Task: estimate the DFT (r2SCAN) result for AgBiCuO4 (Imma, No. 74).
Answer: site moments (Cu) 0.63 μB

Q: What does DFT (r2SCAN) give for Pd4Pt3Au (C2/m, No. 12)?
A: The site moments (Au) is 0.05 μB.

Q: What does DFT (r2SCAN) give for Hf3Co2Rh (Cmmm, No. 65)?
A: The site moments (Co) is 1.55 μB and the site moments (Rh) is 0.22 μB.

Q: What does r²SCAN+U+rVV10 give for Na2MnCl6 (R-3, No. 148)?
A: The site moments (Mn) is 3.19 μB and the site moments (Cl) is -0.06 μB.

Q: What does DFT (r2SCAN) give for Sc3ZrFe8 (R3m, No. 160)?
A: The site moments (Zr) is -0.88 μB.

Q: What does r²SCAN+rVV10 give for MnGeSe3 (P21/m, No. 11)?
A: The site moments (Mn) is 3.64 μB and the site moments (Ge) is -0.03 μB.

Q: What does DFT (r2SCAN) give for Hf2MnCo5B2 (P4/mbm)?
A: The site moments (Hf) is -0.14 μB, the site moments (Mn) is 3.50 μB and the site moments (B) is -0.03 μB.

Q: What does DFT (r2SCAN) give for Hf4Fe3Pd (Pmmm, No. 47)?
A: The site moments (Pd) is 0.07 μB.

Q: What does r²SCAN+U give for Sr2FeZrO6 (P4/mmm)?
A: The site moments (Fe) is 3.43 μB.

Task: estimate the r²SCAN+U result for Sr2CoReO6 (P21/c, No. 14).
Answer: site moments (Co) 2.58 μB and site moments (Re) -0.40 μB

Q: What does DFT (r2SCAN) give for Sr4AgAu (P4/mmm, No. 123)?
A: The site moments (Ag) is -0.04 μB and the site moments (Au) is 0.07 μB.

Task: estimate the DFT (r2SCAN) result for Hf2Fe5AlB2 (P4/mbm, No. 127).
Answer: site moments (Hf) -0.22 μB, site moments (Al) -0.06 μB and site moments (B) -0.12 μB

Task: estimate the DFT (r2SCAN) result for FeNi5Ir2 (Pbam, No. 55).
Answer: site moments (Fe) 3.16 μB and site moments (Ir) 0.62 μB

Q: What does r²SCAN+U give for Rb3Ag2CoF9 (C2/m, No. 12)?
A: The site moments (Ag) is -0.25 μB and the site moments (Co) is 3.07 μB.

Q: What does DFT (r2SCAN) give for RhCu6Au2 (Amm2, No. 38)?
A: The site moments (Rh) is 0.43 μB.

Task: estimate the r²SCAN+U result for K2InUBr6 (C2/m).
Answer: site moments (U) 2.78 μB